DFT-r2SCAN gives N substituting for O, with H added, near the a-Al2O3/a-InGaZnO4 interface (0.2 Å into the a-InGaZnO4 from interface 1) (remark: one site in one model; the glass itself may hold the carrier; the passivant doesn't stay bonded at the defect; includes a wider rearrangement of the stack; an unsure charge correction; its depth differs with its charge; the same calculation in HSE06 missed its lab check) a trap energy E_T − E_V for the +6/+5 transition, with respect to the a-InGaZnO4 valence band of 0.97 eV.

DFT-r2SCAN gives an O atom (bonded to 2 Ga and 1 Zn; 3.05 Å from the defect) at an O vacancy (charge 0; the missing O was bonded to 1 Ga and 3 Zn; nearest metals Zn at 1.6 Å, Zn at 1.6 Å, Zn at 1.9 Å, Ga at 2.2 Å and Ga at 3.2 Å) in Ga-Zn-O in the amorphous phase (Ga:Zn at. ratio 1:1) (remark: such values missed their lab check; a learned potential made the glass) an electric quadrupole coupling constant C_Q of the O-17 nucleus of 5.02 MHz and an asymmetry parameter of the nuclear quadrupole interaction of 0.72.

r2SCAN on r2SCAN+rVV10 geometries gives reacted aniline (turned into C6H8N (with H from the slab, with no bond to the surface)) on hydroxyl-terminated alpha-Al2O3(0001) with 5.1 terminal and 5.1 bridging OH groups per square nanometer (adsorbed at an areal density of 0.73/nm²) (remark: other products may be lower) a ΔE_vac (adsorbate-covered minus adsorbate-free surface) of -1.36 eV.

DLPNO-CCSD(T)/CBS//B3LYP-D4 plus ωB97M-V/SMD solvation predicts that the Si–N bond-breaking reaction of Si(OH)2F-NHSiH3 (a cluster representing silicon nitride) with HF and HCl in water (reactants plus 3 explicit H2O, preformed etchant complex conc. 1 M, associative mechanism) (remark: this method missed its lab check; the change with temperature is unreliable; ωB97M-V's Si-N barriers are far below those from measured etch rates) has a log10 of the per-bond transition state theory rate in s⁻¹ at 80 °C with 1 M preformed etchant complex of 6.5.

DFT-r2SCAN predicts that AlAs in F-43m (sheared along [110] on (001), cell otherwise free to relax) has a small-strain shear modulus of 58 GPa.

DFT-r2SCAN predicts that the Zn_Si–Co_i complex in Si-I (energetically preferred configuration in each charge state) (remark: the spin is unsure) has a relaxation volume ΔV_rel of the 0 charge state of 2.5 Å³, a biaxial strain coefficient of the defect formation energy ((001) plane, tensile positive), lowest value over all orientations, charge state 0 of -52 meV/%, a (dE_f/dε_∥)_max over orientations, (001) biaxial strain, tension positive, q = 0 of -3 meV/%, a dE_f/dε for uniaxial stress ∥ [110] (ε > 0 in tension, q = 0, min. over orientations) of -37 meV/% and a strain derivative of the defect formation energy for uniaxial stress along [110] (tensile strain positive), charge state 0, maximum over defect orientations of 34 meV/%.

rev-vdW-DF2 gives the reaction Al(N(CH3)2)3* → Al(N(CH3)2)2* + N(CH3)2* on Al/Sc-terminated Al3Sc(111) precovered with 15.3 Al per nm² (2.03 nm² cell) (remark: the surface itself rearranges; the layer rearranges into a higher form than its reference, and a lower one may exist) an Al-N bond length in the transition state (breaking bond) of 3.15 Å, an imaginary frequency of the transition state (magnitude, rigid slab) of 79 cm^-1, a net Bader charge on the adsorbate in the activated complex of -1.11 e and an E_ZPE(TS) − E_ZPE(IS) of -0.04 eV.

r2SCAN+rVV10 predicts that the reaction H2(g) + C2H5* → H* + C2H6(g) (exchange with a surface group; the molecule's H atom bonds to the surface group's C atom, and the rest of the molecule stays on the surface) at a surface In atom on InN (11-20) surface, otherwise clean (H bonded to a neighbouring N, A = 1.40 nm² per cell) has a R(H-C) in the transition-state geometry, new bond of 1.56 Å, a d(H–H) at the TS (bond cleaved) of 0.95 Å, a transition-state interatomic distance of the In–C bond broken in the reaction of 2.38 Å and a lower bound on the imaginary vibrational wavenumber of the transition state of 946 cm^-1.

r2SCAN ΔSCF on r2SCAN+rVV10 geometries gives an O atom (in C4H9O; bonded to C, and to 2 Zn of the surface) of the adsorbed product of the step OH* + tBuOH → OtBu* + H2O on hydroxylated w-ZnO(0001) with a bridging OH coverage of 5.6 nm⁻² (adsorbed at an areal density of 0.92/nm²) (remark: the slab has an unscreened polarization field; the product may have lower forms) a final-state (screening) contribution to the O 1s binding energy shift from the substrate line of 0.49 eV.

DFT-HSE06 predicts that In on P's site near the interface of pseudomorphic In0.5Ga0.5As on InP(001) (8.1 Å into the InP from interface 1, at a site bonded to 4 In) (remark: one site in one model; this method missed its lab check) has a Hubbard U of the defect level, U_eff, with q = 0 as the middle charge state of 0.33 eV and a Hubbard U of the defect level, U_eff, with q = -1 as the middle charge state of 0.41 eV.

DFT-r2SCAN predicts that a Ga atom (bonded to 4 O at 1.85 to 1.91 Å) in amorphous indium gallium zinc oxide with an atomic ratio of In:Ga:Zn = 1:1:2 (quenched sample no. 7, free of defects) (remark: such values missed their lab check; a learned potential made the glass) has a nuclear quadrupole coupling constant C_Q of ⁷¹Ga of 11.2 MHz and an asymmetry parameter of the nuclear quadrupole interaction of 0.88.

RPBE ΔSCF on r2SCAN+rVV10 geometries gives an O atom (bonded to C and Hf, and to Mo of the surface; one of 3 alike) of intact adsorbed Hf(OtBu)4 on adsorbate-free Mo (110) facet (adsorbed at an areal density of 0.65/nm²) (remark: its lab check passed, but had no case like this) an O 1s core-level binding energy relative to E_F (calibrated against one experimental peak) of 531.25 eV.